First-principles data

With r2SCAN+rVV10, we obtain for tricarbonyl(trimethylenemethane)ruthenium adsorbed on a full inhibitor layer of N,N-dimethylaniline (bound by PhNMe2 → C8H10N* + ½ H2; 1.9 per nm²), less one molecule per cell, on bare Ru(0001) (1.57 nm² cell) a d_min(C_molecule–Ru_surface) of 2.20 Å, a height of the precursor Ru atom above the topmost heavy atom of the undisturbed layer of 0.9 Å and a total Bader charge of the adsorbed molecule of -0.34 e.